{"formula": "Ti3Fe3AlSb3", "sg": "Imm2, orthorhombic", "xc": "r2SCAN meta-GGA", "enthalpy of formation [eV/atom]": -0.23}
{"formula": "Ni16Si7PoO32", "sg": "Cm, monoclinic", "xc": "r²SCAN+U", "enthalpy of formation [eV/atom]": -1.88}
{"formula": "Cu16SnSi7O24", "sg": "Pm", "xc": "B3LYP", "enthalpy of formation [eV/atom]": -1.62}
{"formula": "ZnIn2SnSb4", "sg": "I-42m, tetragonal", "xc": "r²SCANh", "enthalpy of formation [eV/atom]": -0.20}
{"formula": "PbZrI6", "sg": "P-31c, trigonal", "xc": "r²SCAN+rVV10", "enthalpy of formation [eV/atom]": -0.94}
{"formula": "TaNbSb", "sg": "P4/nmm, tetragonal", "xc": "r2SCAN meta-GGA", "enthalpy of formation [eV/atom]": -0.17}
{"formula": "ZnSiS3", "sg": "C2/m, monoclinic", "xc": "HSE06 hybrid DFT", "enthalpy of formation [eV/atom]": -0.78}
{"formula": "Cr23C6-type Sc2Ni21B6", "xc": "r2SCAN meta-GGA", "enthalpy of formation [eV/atom]": -0.36}
{"formula": "TaIO5", "sg": "Pm, monoclinic", "xc": "r2SCAN meta-GGA", "enthalpy of formation [eV/atom]": -1.60}
{"formula": "beta-silver gallate", "xc": "r2SCAN meta-GGA", "enthalpy of formation [eV/atom]": -1.33}
{"formula": "Sc6Ge7Br", "sg": "Pmmn, orthorhombic", "xc": "r²SCAN+rVV10", "enthalpy of formation [eV/atom]": -0.89}
{"formula": "Ba4MnRh4Cu", "sg": "P2/m, monoclinic", "xc": "r2SCAN meta-GGA", "enthalpy of formation [eV/atom]": -0.22}
{"formula": "Zr9N10", "sg": "C2/m", "case": "no spin", "xc": "r2SCAN meta-GGA", "enthalpy of formation [eV/atom]": -1.78}
{"formula": "Sn7Nb12O44", "sg": "P-1, triclinic", "xc": "r2SCAN meta-GGA", "enthalpy of formation [eV/atom]": -2.52}
{"formula": "Zr30BeIn4CBi18", "sg": "P31m, trigonal", "xc": "r2SCAN meta-GGA", "enthalpy of formation [eV/atom]": -0.48}
{"formula": "HfB4O8", "sg": "C2/c, monoclinic", "xc": "HSE06 hybrid DFT", "enthalpy of formation [eV/atom]": -2.71}
{"formula": "LiTaAl2", "sg": "P4/mmm, tetragonal", "xc": "r2SCAN meta-GGA", "enthalpy of formation [eV/atom]": -0.19}
{"formula": "Gd2IrTe", "sg": "P2_1/m, monoclinic", "xc": "r²SCAN+rVV10", "enthalpy of formation [eV/atom]": -1.15}
{"formula": "arsenious oxide (As2O3)", "sg": "Pccn, orthorhombic", "observed": "As2O3 (monoclinic, P21/c): formation enthalpy -1.354 eV/atom (298 K)", "xc": "r2SCAN meta-GGA", "enthalpy of formation [eV/atom]": -1.21}
{"formula": "LaBiO2Se", "sg": "Amm2", "xc": "r2SCAN meta-GGA", "enthalpy of formation [eV/atom]": -2.20}
{"formula": "PrCoGe", "sg": "P4/nmm, tetragonal", "case": "nonmagnetic calculation", "xc": "r2SCAN meta-GGA", "enthalpy of formation [eV/atom]": -0.53}
{"formula": "NaAgGaAlO4", "sg": "Pc", "xc": "HSE06 hybrid DFT", "enthalpy of formation [eV/atom]": -1.96}
{"formula": "CaCu4Zn5In2", "sg": "P4/mbm", "xc": "r2SCAN meta-GGA", "enthalpy of formation [eV/atom]": -0.21}
{"formula": "K2LiCrF6", "sg": "Fm-3m, cubic", "xc": "r²SCAN+U", "enthalpy of formation [eV/atom]": -3.18}